Calculated properties

- monoclinic Ga4MnSe8Zn in C2: r2SCAN+rVV10 largest spin moment within a sphere 4.25 μB
- tetragonal C8H24FeN2Se10Sn4 in I-4: r2SCAN+rVV10 shear modulus 7.5 GPa, Young's modulus 19.2 GPa, Poisson ratio 0.28, density 3.30 g/cm³, hydrostatic bulk modulus 14.6 GPa, universal anisotropy index 1.0